compound & space group & system & method & remark & result \\
\hline
MoSi$_2$C$_3$ & Imm2, #44 & (010) surface plane, d$_{slab}$ = 19.3 Å & GGA-PBE & - & nearest-neighbor distance averaged over all atoms 1.881 Å; height difference between the highest and lowest nuclei in the film 17.78 Å; minimum atomic pair distance r$_{min}$ 1.772 Å \\
AlGa$_5$Se$_6$ & - & two-dimensional crystal & LDA & doubtful & ionization energy 5.99 eV \\